DFT results

m-ZrO2(-111) hydroxylated with 4.5 bridging OH nm⁻², acetylacetone (enol) adsorbed, at a gas pressure of 10 Pa, in a 1.33 nm² simulation cell / transition-state theory on r2SCAN+rVV10 (remark: not checked against measurements) / log10(θ) at adsorption-desorption equilibrium for the intact molecule, 250 °C, reactions ignored: -2.9
clean W(110), tetrakis(dimethylamido)molybdenum adsorbed on a full inhibitor layer of aniline (bound by aniline → C6H6N* + ½ H2; 2.0 per nm²), at a gas pressure of 10 Pa, in a 1.48 nm² simulation cell / transition-state theory on r2SCAN+rVV10 (remark: not checked against measurements; with estimated vibrations) / log10(θ) at adsorption-desorption equilibrium for the intact molecule, 250 °C, reactions ignored: -6.4
hydroxylated wurtzite ZnO(0001), with 5.6 bridging OH per nm², aniline adsorbed, 1.08 nm² cell, gas at 10 Pa / transition-state theory on optB88-vdW//r2SCAN+rVV10 (remark: not checked against measurements; includes a rearrangement of the surface; the polar slab has an unscreened field) / log10(θ) at adsorption-desorption equilibrium for the intact molecule, 250 °C, reactions ignored: -0.3
amorphous SiO2 with 4.1 OH per nm², (cyclopentadienyl)tris(dimethylamido)hafnium adsorbed on a full inhibitor layer of pivalic acid (bound by tBuCOOH + OH* → C5H9O2* + H2O; 2.8 per nm²), 1.45 nm² cell, gas at 10 Pa / transition-state theory on ωB97M-V//r2SCAN+rVV10 (remark: not checked against measurements; one patch of a glass that a learned potential made; the slab has a lower form; with estimated vibrations) / log10(θ) at adsorption-desorption equilibrium for the intact molecule, 250 °C, reactions ignored: -5.8
amorphous Al2O3 with 7.2 OH per nm², MoOCl4 adsorbed on a full inhibitor layer of bis(dimethylamino)dimethylsilane (bound by SiMe2(NMe2)2 + H* → SiC4H12N* + C2H7N; 1.8 per nm²), 1.11 nm² cell, gas at 10 Pa / transition-state theory on r2SCAN+rVV10 (remark: not checked against measurements; one patch of a glass that a learned potential made; the slab has a lower form; with estimated vibrations) / log10(θ) at adsorption-desorption equilibrium for the intact molecule, 400 °C, reactions ignored: -8.0
bare TiN(100), MoCl5 adsorbed on a full inhibitor layer of butyltrihydroxysilane (bound by Si(nBu)(OH)3 → SiC4H11O3* + ½ H2; 5.6 per nm²), 1.78 nm² cell, gas at 10 Pa / transition-state theory on r2SCAN+rVV10 (remark: not checked against measurements; the adsorbed precursor is ionized, so this holds only at about one per cell; with estimated vibrations) / log10(θ) at adsorption-desorption equilibrium for the intact molecule, 400 °C, reactions ignored: -6.7
amorphous Si3N4 with 4.3×10¹⁴ cm⁻² NH2 and 4.3×10¹⁴ cm⁻² NH, MoO2Cl2 adsorbed on a full inhibitor layer of pivalic acid (bound by tBuCOOH + NH2* → C5H9O2* + NH3; 3.4 per nm²), less one molecule per cell,, at a gas pressure of 10 Pa, in a 1.16 nm² simulation cell / transition-state theory on HSE06-D3(BJ)//r2SCAN+rVV10 (remark: not checked against measurements; one patch of a glass that a learned potential made; the slab has a lower form; with estimated vibrations) / log10(θ) at adsorption-desorption equilibrium for the intact molecule, 400 °C, reactions ignored: -6.2
clean Ru(0001), bis(ethylcyclopentadienyl)ruthenium adsorbed on a full inhibitor layer of 2,2,6,6-tetramethyl-3,5-heptanedione (enol) (bound by Hthd → C11H19O2* + ½ H2; 1.9 per nm²), at a gas pressure of 10 Pa, in a 1.57 nm² simulation cell / transition-state theory on rev-vdW-DF2//r2SCAN+rVV10 (remark: not checked against measurements; with estimated vibrations) / log10(θ) at adsorption-desorption equilibrium for the intact molecule, 250 °C, reactions ignored: -9.8
bare Cu(111), H2O adsorbed on a full inhibitor layer of butylphosphonic acid (bound by BuPO3H2 → PC4H10O3* + ½ H2; 5.4 per nm²), 1.48 nm² cell, gas at 10 Pa / transition-state theory on optB88-vdW//r2SCAN+rVV10 (remark: r2SCAN+rVV10 missed its lab check on layers' densities and losses; includes a rearrangement of the surface) / log10(θ) at adsorption-desorption equilibrium for the intact molecule, 250 °C, reactions ignored: -13.6
amorphous HfO2 with 6.7×10¹⁴ OH/cm², MoO2Cl2 adsorbed on a full inhibitor layer of (dimethylamino)trimethylsilane (bound by SiMe3(NMe2) + H* → SiC3H9* + C2H7N; 2.5 per nm²), at a gas pressure of 10 Pa, in a 1.19 nm² simulation cell / transition-state theory on rev-vdW-DF2//r2SCAN+rVV10 (remark: not checked against measurements; one patch of a glass that a learned potential made; with estimated vibrations) / log10(θ) at adsorption-desorption equilibrium for the intact molecule, 400 °C, reactions ignored: -7.8
clean Si0.5Ge0.5(100)-p(2×2) with buckled dimers, SiCl4 adsorbed, at a gas pressure of 10 Pa, in a 1.22 nm² simulation cell / transition-state theory on r2SCAN+rVV10 (remark: not checked against measurements; one random arrangement of the alloy) / log10(θ) at adsorption-desorption equilibrium for the intact molecule, 250 °C, reactions ignored: -8.1
bare WC(0001), ending in W, bis(ethylcyclopentadienyl)ruthenium adsorbed on a full inhibitor layer of aniline (bound by aniline → C6H6N* + ½ H2; 3.4 per nm²), less one molecule per cell,, at a gas pressure of 10 Pa, in a 0.88 nm² simulation cell / transition-state theory on rev-vdW-DF2//r2SCAN+rVV10 (remark: not checked against measurements; crowded by its periodic images; with estimated vibrations) / log10(θ) at adsorption-desorption equilibrium for the intact molecule, 250 °C, reactions ignored: -3.5
amorphous TiO2 with 4.1 OH per nm², MoO2Cl2 adsorbed on a full inhibitor layer of acetylacetone (enol) (bound by Hacac + OH* → C5H7O2* + H2O; 2.0 per nm²), less one molecule per cell,, 1.46 nm² cell, gas at 10 Pa / transition-state theory on ωB97M-V//r2SCAN+rVV10 (remark: not checked against measurements; a better pose may have been missed; one patch of a glass that a learned potential made; with estimated vibrations) / log10(θ) at adsorption-desorption equilibrium for the intact molecule, 400 °C, reactions ignored: -5.0
Si(110) covered by a monolayer of hydrogen (one atom bound to each uppermost Si), PCl3 adsorbed, at a gas pressure of 10 Pa, in a 1.25 nm² simulation cell / transition-state theory on ωB97M-V//r2SCAN+rVV10 (remark: not checked against measurements) / log10(θ) at adsorption-desorption equilibrium for the intact molecule, 250 °C, reactions ignored: -9.1
clean Mo(110), MoOF4 adsorbed on a full inhibitor layer of butanethiol (bound by BuSH → C4H9S* + ½ H2; 5.9 per nm²), at a gas pressure of 10 Pa, in a 1.54 nm² simulation cell / transition-state theory on rev-vdW-DF2//r2SCAN+rVV10 (remark: not checked against measurements; it binds more strongly between the inhibitors; rates may be too high at low temperature; the adsorbed precursor is ionized, so this holds only at about one per cell; with estimated vibrations) / log10(θ) at adsorption-desorption equilibrium for the intact molecule, 400 °C, reactions ignored: -5.0
clean Pt(111), tricarbonyl(trimethylenemethane)ruthenium adsorbed on a full inhibitor layer of bis(dimethylamino)dimethylsilane (bound by SiMe2(NMe2)2 → SiC6H17N2* + ½ H2; 1.2 per nm²), at a gas pressure of 10 Pa, in a 1.67 nm² simulation cell / transition-state theory on rev-vdW-DF2//r2SCAN+rVV10 (remark: not checked against measurements; with estimated vibrations) / log10(θ) at adsorption-desorption equilibrium for the intact molecule, 250 °C, reactions ignored: -0.1
NH2/NH3-terminated AlN(0001), with NH2 on 3/4 and NH3 on 1/4 of the topmost Al atoms, bis(acetylacetonato)dicarbonylruthenium adsorbed, at a gas pressure of 10 Pa, in a 1.00 nm² simulation cell / transition-state theory on optB88-vdW//r2SCAN+rVV10 (remark: not checked against measurements; crowded by its periodic images; the polar slab has an unscreened field) / log10(θ) at adsorption-desorption equilibrium for the intact molecule, 250 °C, reactions ignored: -7.0